Calculated properties

When strontium nickelate (P6<sub>3</sub>mc, #186) is calculated with r²SCAN+U, the mean longitudinal optical phonon energy is 36 meV.

We ran DFT (r2SCAN) on La4As2O4S5 (P1) and found that its mean longitudinal optical phonon energy is 39 meV.

When rock-salt holmium nitride is calculated with DFT (r2SCAN), the mean longitudinal optical phonon energy is 66 meV.

When GeS<sub>7</sub>Sb<sub>4</sub> (P2<sub>1</sub>/m, #11) is calculated with r²SCAN+rVV10 and r²SCAN, the mean longitudinal optical phonon energy is 25 meV.

We ran r²SCAN+rVV10 and r²SCAN on BaP<sub>3</sub> (C2/m, #12) and found that its mean longitudinal optical phonon energy is 21 meV.

When AgF<sub>4</sub>LiO<sub>4</sub>V<sub>2</sub> (P2/c, #13) is calculated with DFT (r2SCAN), the mean longitudinal optical phonon energy is 61 meV.

When Mo<sub>3</sub>S<sub>4</sub>Se<sub>2</sub> (P3m1, #156) is calculated with r²SCAN+rVV10 and r²SCAN, the mean longitudinal optical phonon energy is 39 meV.

We ran r²SCAN+rVV10 and r²SCAN on BiInS (C2/m) and found that its mean longitudinal optical phonon energy is 30 meV.